DFT results

crystal	space group	case	theory	remark	result
monoclinic HfO₂	-	Hf-site Ir (IrHf), spin state with total moment 0 μB for defect charge -1 and 1 μB for defect charge -2	DFT (r2SCAN)	a lower electronic state was found; one charge is never the lowest (negative U); the host also self-traps holes; such energies were too low in their lab check	Eem for hole capture at q = -2 (vertical, if radiative) 0.76 eV
sapphire (Al₂O₃)	-	O-site Br (BrO), spin state with total moment 2 μB for defect charge +3 and 1 μB for defect charge +2	hybrid DFT (HSE06)	one charge is never the lowest (negative U); the spin is unsure; such energies were too low in their lab check	vertical emission energy for radiative capture of an electron by the defect in charge state +3 6.14 eV; vertical excitation energy from the VBM to the defect level, initial charge state +3 1.97 eV
diamond-cubic Ge	Fd-3m	Nb on Ge's site, net spin 1 μB at charge 0 and 2 μB at charge -1	DD-r²SCAN	such values missed their lab check	vertical emission energy for radiative capture of an electron by the defect in charge state 0 0.59 eV; vertical electron photoionization energy of the defect in charge state -1 0.65 eV; Eem for hole capture at q = -1 (vertical, if radiative) 0.05 eV; vertical excitation energy from the VBM to the defect level, initial charge state 0 0.11 eV
beta-Si₃N₄	-	N-site Se (SeN), N site type: 3 × Si at mean 1.74 Å, spin polarization 0 μB at q = -1 and 1 μB at q = -2, metastable minimum used for q = -1	DFT (r2SCAN)	it has rearranged away from the named sites; one charge is never the lowest (negative U); such energies were too low in their lab check	vertical emission energy for radiative capture of an electron by the defect in charge state -1 0.24 eV; vertical electron photoionization energy of the defect in charge state -2 2.43 eV; Eem for hole capture at q = -2 (vertical, if radiative) 2.56 eV; vertical excitation energy from the VBM to the defect level, initial charge state -1 4.75 eV
monoclinic ZrO₂	-	O-site Te (TeO), O sublattice position coordinated by 4 Zr atoms, mean separation 2.21 Å, total spin magnetization 0 μB (charge state +4), 1 μB (charge state +3)	HISS	it has rearranged away from the named sites; one charge is never the lowest (negative U); an unsure charge correction; the host also self-traps holes; such values missed their lab check	Eem for hole capture at q = +3 (vertical, if radiative) 2.00 eV; vertical excitation energy from the VBM to the defect level, initial charge state +4 5.09 eV
CuAu-I ordered In₀.₅Ga₀.₅As	-	In vacancy defect (VIn), spin state with total moment 1 μB for defect charge 0 and 2 μB for defect charge -1	HISS	such values missed their lab check	vertical emission energy for radiative capture of an electron by the defect in charge state 0 0.38 eV; vertical excitation energy from the VBM to the defect level, initial charge state 0 0.56 eV
w-AlN	-	N-site C (CN), total spin moment of 0 μB in the +5 charge state and 1 μB in the +4 charge state, with a metastable structure in the +4 charge state	DFT (r2SCAN)	it has rearranged away from the named sites; an unsure charge correction; one charge would lose its carrier to a band; such energies were too low in their lab check	vertical emission energy for radiative capture of an electron by the defect in charge state +5 4.09 eV; vertical excitation energy from the VBM to the defect level, initial charge state +5 0.82 eV
diamond cubic Si	Fd-3m	Co on a lattice site (CoSi), spin state with total moment 1 μB for defect charge 0 and 2 μB for defect charge -1	HISS	may be a broken-symmetry spin state; such values missed their lab check	vertical emission energy for radiative capture of an electron by the defect in charge state 0 0.64 eV; vertical electron photoionization energy of the defect in charge state -1 0.87 eV; Eem for hole capture at q = -1 (vertical, if radiative) 0.55 eV; vertical excitation energy from the VBM to the defect level, initial charge state 0 0.79 eV